Crystal  Case  Functional  net unpaired spin inside the atomic Voronoi polyhedron [electrons]  PAW-sphere s spin population of the atom [electrons]  Spin-up minus spin-down p occupation in the atom's PAW sphere [electrons]  d contribution to the site's PAW-sphere spin magnetisation [electrons]
silicon (Si)  iron interstitial defect neighboring substitutional boron (Fe_i–B_Si), charge 0, spin 3/2, about C3v symmetry, nucleus: Fe with 1 B at 2.26 Å and 9 Si at 2.40 to 2.81 Å, part of the defect and with the most spin  DFT-HSE06  2.723  0.015  0.017  2.663